With r2SCAN, we obtain for orthorhombic FeMoB2 (Amm2) a closest B–B contact distance of 1.82 angstrom, a shortest Fe–B bond length of 2.22 angstrom and a shortest Mo–B bond length of 2.27 angstrom.
With r2SCAN+rVV10, we obtain for hexagonal VSe2 (P63/mmc) a L* (CIELAB colour) of 67, a color coordinate a* of 4, a yellowness (b*) of 4 and a CIELAB chroma C* of 6.
With r2SCAN, we obtain for Zr4NbGa3 (I4/mcm) a fractional change in magnetic moment per fractional change in volume of 1.69 and a modulus of hydrostatic compression of 122 GPa.
With r2SCAN, we obtain for trigonal CuRh2Mg6 (P-3m1) a volume-specific absorption cross-section σ_abs/V of a small sphere in H₂O (400–700 nm) of 21 μm²/μm³ and a volume-specific absorption cross-section σ_abs/V of a small sphere in H₂O (700–1350 nm) of 6.2 μm²/μm³.
With r2SCAN, we obtain for tetragonal Ru2LaGeAs (I4mm) a R(450 nm) of 42 %, a R(550 nm) of 44 %, a R(633 nm) of 44 % and a R(650 nm) of 43 %.
Calculations on monoclinic NpNiBaO6 (C2) with HSE06 yield a calculated bandgap of 2.47 eV.
With r2SCAN, we obtain for hexagonal In3PtPd2Sc3 (P-62m) an occupation n_3d per Sc atom of 1.7, a normalized first moment of the occupied Sc 3d projected density of states about E_F of -1.93 eV, an occupation n_4d per Pd atom of 9.3, a normalized first moment of the occupied Pd 4d projected density of states about E_F of -3.36 eV, an occupation n_5d per Pt atom of 9.0 and a normalized first moment of the occupied Pt 5d projected density of states about E_F of -3.49 eV.
With r2SCAN+rVV10, we obtain for Ba4AuI2Cl (P2/m) a PDOS(E_F) of barium 5d orbitals per eV per atom of Ba of 1.09, a PDOS(E_F) of gold 5d orbitals per eV per atom of Au of 0.048, a PDOS(E_F) of iodine 5p orbitals per eV per atom of I of 0.088 and a PDOS(E_F) of chlorine 3p orbitals per eV per atom of Cl of 0.045.
Calculations on triclinic C14H10N4O6S (P-1) with r2SCAN+rVV10 shifted to the HSE06 gap yield a calculated absorption threshold measured from the band-gap energy of 0.05 eV, a direct absorption onset at α = 10 μm⁻¹ of 2.67 eV, an α at 589 nm (direct transitions only) of 0.00 per μm and an ideal solar cell efficiency for a 0.5 μm thick absorber with direct absorption only of 13.0 %.
With r2SCAN, we obtain for orthorhombic PdNiTe3 (Cmc21) an unscreened free-carrier plasma energy ħω_p of 3.39 eV, an unscreened plasma energy (minimum over polarisation directions) of 2.75 eV, a lowest volume plasmon energy E_p of 17.65 eV, a negative of the ratio of the real to the imaginary part of the permittivity at 633 nm of 0.50, a solar absorptance of an opaque sample of 35 % and a luminous transmittance T_lum for a 10 nm thin film of 28 %.
With r2SCAN+rVV10, we obtain for orthorhombic CsI2Br (Pnma) an electron effective mass m_e* along the a direction of 1.3 m0, a m_e* along c of 2.7 m0 and an electron effective mass along the b axis of 5.7 m0.
With HSE06, we obtain for MnHf3N4 (I4/mmm) a calculated bandgap of 0.00 eV.
With r2SCAN, we obtain for tetragonal In4MgLa15 (P4/mmm) a closest La–La contact distance of 3.55 angstrom, a shortest La–In bond length of 3.58 angstrom and a shortest La–Mg bond length of 3.60 angstrom.
Calculations on rhombohedral ULa6O12 (R-3) with r2SCAN with spin–orbit coupling yield a VB spin splitting of 0.00 meV, a VB spin-splitting coefficient α of 0.00 eV Å, a conduction-band spin splitting Δ_c of 0.00 meV and a k-linear conduction-band spin-splitting coefficient of 0.00 eV Å.
Calculations on YMgCuZn (F-43m) with r2SCAN yield a L* (CIELAB colour) of 66, a color coordinate a* of 23, a yellowness (b*) of -5 and a CIELAB chroma C* of 23.
Calculations on triclinic Fe7H4P6O24 (P-1) with r2SCAN+U yield an energy above the hull (EAH) of 3 meV/atom and a density ρ of 3.66 g cm⁻³.
With r2SCAN+U, we obtain for CsFeMo2O8 (P-3m1) a shortest Mo–O bond length of 1.72 angstrom, a shortest Fe–O bond length of 2.00 angstrom and a shortest Cs–O bond length of 3.26 angstrom.
Calculations on Rh7Al (Fm-3m) with r2SCAN yield an incompressibility of 264 GPa.
Calculations on triclinic C20H11ClN2O3 (P-1) with r2SCAN+rVV10 yield a shortest H–N bond length of 1.01 angstrom, a shortest C–H bond length of 1.08 angstrom, a shortest C–N bond length of 1.16 angstrom, a shortest C–O bond length of 1.22 angstrom, a closest C–C contact distance of 1.35 angstrom and a shortest C–Cl bond length of 1.75 angstrom.
With r2SCAN, we obtain for CsNbMoO6 (P3) an E(VB) − E(VB−1) of 0.20 eV.
Calculations on trigonal Ru3Sr6O14 (P3) with r2SCAN yield a Pugh's ratio B/G of 2.30, a compressional wave velocity of 4.20 km/s, a transverse elastic wave velocity v_t of 2.20 km/s, an average elastic wave velocity v_m of 2.46 km/s, a Debye temperature T_D of 294 K and a κ_min of 0.77 W/m-K.
With r2SCAN, we obtain for SrMgAu2In (I-4m2) a Bader partial charge averaged over Sr sites of 1.44 e, a Bader partial charge averaged over Mg sites of 1.50 e, a Bader partial charge averaged over Au sites of -1.52 e and a Bader partial charge averaged over In sites of 0.08 e.
With r2SCAN, we obtain for monoclinic Co2Y3La (C2/m) a density ρ of 5.47 g cm⁻³.
With r2SCAN, we obtain for monoclinic NiCa8N2 (C2/m) a formation enthalpy of -0.39 eV/atom.
With r2SCAN, we obtain for cubic Ti4Pd3CaO12 (Im-3) a Pugh's ratio B/G of 2.17, a compressional wave velocity of 8.00 km/s, a transverse elastic wave velocity v_t of 4.27 km/s, an average elastic wave velocity v_m of 4.78 km/s, a Debye temperature T_D of 649 K and a κ_min of 1.9 W/m-K.
With r2SCAN, we obtain for triclinic W2ScAgO8 (P1) a shortest W–O bond length of 1.73 angstrom, a shortest Sc–O bond length of 2.08 angstrom and a shortest Ag–O bond length of 2.23 angstrom.
With r2SCAN, we obtain for tetragonal Ga2Ag9Mg (P4/mmm) an incompressibility of 94 GPa.
With r2SCAN with spin–orbit coupling, we obtain for triclinic IrSe2 (P-1) a VB spin splitting of 0.00 meV, a VB spin-splitting coefficient α of 0.00 eV Å, a conduction-band spin splitting Δ_c of 0.00 meV and a k-linear conduction-band spin-splitting coefficient of 0.00 eV Å.
With r2SCAN, we obtain for rhombohedral RhLuSr3O6 (R-3c) a formation enthalpy of -2.83 eV/atom.
With r2SCAN, we obtain for monoclinic BiAuPd3 (P21/m) a PDOS(E_F) of palladium 4d orbitals per eV per atom of Pd of 0.35, a PDOS(E_F) of gold 5d orbitals per eV per atom of Au of 0.11, a PDOS(E_F) of bismuth 6s orbitals per eV per atom of Bi of 0.092 and a PDOS(E_F) of bismuth 6p orbitals per eV per atom of Bi of 0.47.
With r2SCAN+rVV10, we obtain for triclinic Cu2C4N2H4SI2 (P-1) an elastic tensor component C45 of -2.8 GPa, an elastic tensor component C46 of 3.0 GPa and an elastic tensor component C56 of -0.4 GPa.
Calculations on cubic Ir4Ca3Si4 (I-43m) with r2SCAN yield a L* (CIELAB colour) of 66, a color coordinate a* of 6, a yellowness (b*) of 0.00 and a CIELAB chroma C* of 6.